Computed values

When the dhcp Al (0001) surface (P6₃/mmc) (7.1 Å film) is calculated with r²SCAN, the density of states within about 0.2 eV of the Fermi energy is 0.328 states/eV per atom.

We ran MS2 on Hf₂Ta₃ (C2/m) and found that its density of states within about 0.2 eV of the Fermi energy is 1.296 states/eV per atom.

When a sheet of HfTe₂ (P3̄m1) (2 layers) is calculated with PBE+D3(BJ), the density of states within about 0.2 eV of the Fermi energy is 0.280 states/eV per atom.

When the FeSb₂ (0 1 0) surface (Pnnm) (9.6 Å film) is calculated with r²SCAN (remark: doubtful), the density of states within about 0.2 eV of the Fermi energy is 0.402 states/eV per atom.

When a (110) film of MnCoAl2 (about 8 Å thick, with Ga for the outermost Al) is calculated with PBE, the density of states within about 0.2 eV of the Fermi energy is 0.777 states/eV per atom, the spin polarization P close to the Fermi level is -10.96 % and the maximum local spin moment is 2.952 μB.

We ran PBE+D3(BJ) on a sheet of AuSbS₂ (P4mm) (1 layer) and found that its density of states within about 0.2 eV of the Fermi energy is 0.220 states/eV per atom.

We ran PBE on the GaSn (101̄0) surface (P6₃/mmc) (11.5 Å film) and found that its density of states within about 0.2 eV of the Fermi energy is 0.429 states/eV per atom.

We ran PBE on the Nb₂C (1 0 0) surface (Pnma) (21.7 Å film) and found that its density of states within about 0.2 eV of the Fermi energy is 0.485 states/eV per atom.

When the TaWMo (0 1 0) surface (Amm2) (6.8 Å film) is calculated with PBEsol (remark: doubtful), the density of states within about 0.2 eV of the Fermi energy is 0.963 states/eV per atom.

When a sheet of 1T-TiSe₂ (3 layers) is calculated with PBE+rVV10L, the density of states within about 0.2 eV of the Fermi energy is 0.297 states/eV per atom.

We ran r²SCAN on a (001) film of MoCo₂B₄ (about 12 Å thick) and found that its density of states within about 0.2 eV of the Fermi energy is 0.359 states/eV per atom.

We ran rev-vdW-DF2 on a sheet of HfSeTe (P3m1) (3 layers) and found that its density of states within about 0.2 eV of the Fermi energy is 0.147 states/eV per atom.

When a sheet of NbSSe (R3m) (2 layers) is calculated with LDA, the density of states within about 0.2 eV of the Fermi energy is 0.907 states/eV per atom.

When B2 HfOs is calculated with PBE, the density of states within about 0.2 eV of the Fermi energy is 0.144 states/eV per atom.

When the (11-20) surface of RuCoNiGe6 (P3m1) (4.1 Å film) is calculated with PBE, the density of states within about 0.2 eV of the Fermi energy is 0.613 states/eV per atom.

When the Ni₂GeSi (1 1 0) surface (Pmm2) (9.1 Å film) is calculated with RPBE, the density of states within about 0.2 eV of the Fermi energy is 0.289 states/eV per atom.

We ran r²SCAN on LiTa₂S₄ (P3̄m1) and found that its density of states within about 0.2 eV of the Fermi energy is 0.359 states/eV per atom.

We ran LDA on the SrCu₂O₃ (1 0 0) surface (Cmmm) (9.8 Å film) and found that its density of states within about 0.2 eV of the Fermi energy is 0.644 states/eV per atom.

We ran LDA on the MoAlSi (0001) surface (P3₂12) (8.8 Å film) and found that its density of states within about 0.2 eV of the Fermi energy is 0.661 states/eV per atom.

We ran PBEsol on Ti₂C (R3̄m) and found that its density of states within about 0.2 eV of the Fermi energy is 0.606 states/eV per atom and its ⟨v_F⟩ is 2.959 10⁵ m/s.

We ran MS2 on GaBNSb (P3m1) and found that its density of states within about 0.2 eV of the Fermi energy is 0.115 states/eV per atom.

When a (001) film of Ti (about 12 Å thick, with Fe for the outermost Ti) is calculated with r²SCAN, the density of states within about 0.2 eV of the Fermi energy is 1.431 states/eV per atom, the spin polarization P close to the Fermi level is -48.74 % and the maximum local spin moment is 2.882 μB.

When the MnPdTe₂ (112̄0) surface (P3̄m1) (4.1 Å film) is calculated with PBEsol, the density of states within about 0.2 eV of the Fermi energy is 0.645 states/eV per atom, the spin polarization P close to the Fermi level is 68.75 % and the maximum local spin moment is 3.425 μB.

We ran PBEsol on the Si₂C (0 0 1) surface (Fd3̄m) (10.1 Å film) and found that its density of states within about 0.2 eV of the Fermi energy is 0.361 states/eV per atom.